* HfZrTiN3 (space group C2), F substituting for N (site 2 of 3), 1 in 15: PBE lattice constant a 5.511 Å, lattice constant b 9.552 Å, lattice constant c 3.191 Å, mean distance from the doped site to its 6 nearest neighbours 2.434 Å, change in volume per atom 1.401 %
* (100) monoclinic ZrTiGe$_2$Si$_2$ surface (space group C2, No. 5), 6.6 Å thick film: PBEsol work function 4.1 eV
* spinel CdAl$_2$O$_4$ (space group Fd-3m, No. 227): AM05 volume 11 Å³/atom
* (10-10) hexagonal Ni$_6$Ge$_2$P surface (space group P-62m, No. 189), 21.2 Å thick film: r2SCAN work function 4.8 eV
* (001) B20 RhGe surface, 7.3 Å thick film: PBE density of states within about 0.2 eV of the Fermi level 0.643 states/eV per atom
* monoclinic ordered PtGe$_{0.125}$Si$_{0.875}$ (space group Pm, No. 6), arsenic on the silicon site (As$_{\mathrm{Si}}$) (site 2 of 7), As doping level: 14.3%: r2SCAN density of states within about 0.4 eV of the Fermi level 0.262 states/eV per atom
* (010) monoclinic AuAl surface (space group P2$_1$/m, No. 11), 7.0 Å thick film: PBEsol density of states within about 0.4 eV of the Fermi level 0.336 states/eV per atom
* PbBr2 (space group P3m1), neutral Pb interstitial, 36-atom cell, Br-rich: optB88-vdW (remark: doubtful: it includes the strain energy of another functional's geometry) formation energy 5.2 eV
* YNi2Si2 (space group I4/mmm), (100) surface, 6.0 Å film: PBE work function 4.2 eV
* La4Sn2Pb (space group I-42d): MACE-MPA-0 (machine-learned potential) bulk modulus 36 GPa
* rhombohedral InGaZnO$_4$ (space group R3m, No. 160), fluorine on the oxygen site (F$_{\mathrm{O}}$) (next to 1 Ga and 3 In), site fraction 1/16: PBE lattice constant a 3.371 Å, lattice constant c 26.55 Å, mean distance from the doped site to its 4 nearest neighbours 2.315 Å, change in volume per atom 2.134 %
* δ-WN: vdW-DF-C09 density of states within about 0.2 eV of the Fermi level 0.502 states/eV per atom, mean Fermi velocity 7.244 10⁵ m/s
* Ge2SiC (space group R3m), (11-20) surface, 8.8 Å film: LDA density of states within about 0.2 eV of the Fermi level 0.309 states/eV per atom
* trigonal HfTe$_2$ (space group P-3m1, No. 164), 2D form, 3-layer stack: SCAN density of states within about 0.2 eV of the Fermi level 0.236 states/eV per atom
* Al2O3 (space group R-3), In substituting for Al (site 1 of 3), 1 in 16: LDA substitution energy 5.1 eV
* K4ZnP2 (space group R-3m), neutral K vacancy (10-fold site), 28-atom cell: PBEsol+D3 net spin moment of the cell 0.997 μB, largest spin moment on one atom 0.136 μB
* (100) tetragonal AlB$_2$N$_3$ surface (space group I-4m2, No. 119), 8.1 Å thick film: WC calculated band gap 1.5 eV
* β-InSe (space group P63/mmc), sheet, 1 layer: PBE+D3 ionization potential 6.0 eV
* SnSi7 (space group P-43m), B substituting for Si (next to 4 Si), 1 in 28: PW91 calculated gap between filled and empty levels 0.000 eV
* (110) cubic AlN surface (space group F-43m, No. 216), 9.3 Å thick film: HSE06@PBE calculated band gap 3.9 eV [lab value: bulk AlN (zincblende, F-43m): band gap 5.34 eV]
* (110) orthorhombic TiCoCuAl surface (space group Pmm2, No. 25), 8.7 Å thick film: PBEsol calculated band gap 0.0 eV
* (11-20) rhombohedral AlBN$_2$ surface (space group R3m, No. 160), 5.7 Å thick film: PBEsol+D3(BJ) ionization potential 5.3 eV
* LaSi2NbO8 (space group I-4m2): PBE calculated band gap 2.4 eV
* monoclinic MoCrO$_5$S (space group Pm, No. 6): r2SCAN+rVV10 (remark: doubtful) hole mass (harmonic mean over directions) 2.018 m_e